{"compound": "awaruite (Ni₃Fe)", "system": "(111)-oriented surface, 4.1 Å thick film", "method": "GGA-PBE", "remark": "doubtful", "electronic density of states near the Fermi level (within about 0.2 eV) [states/eV per atom]": 1.196}